Calculated properties

We ran r²SCAN on rhombohedral ordered Si0.5Ge0.5 [R3] (at 5 GPa) and found that its volume per atom is 18.5 Å³/atom.
We ran HSE06 on Pb3ZnTe4 [C2/m] and found that its calculated minimum direct energy gap is 1.167 eV.
We ran PET-MAD-S 1.6 (machine-learned potential) on hexagonal LaSF [P63/mmc] and found that its total-energy difference E − E_P4/nmm is 40.20 meV/atom.
When monoclinic Ba2CuNiO4 [C2/m] (biaxial ε∥ = -3%, (001) plane) is calculated with SCAN0, the calculated band-gap energy is 3.99 eV.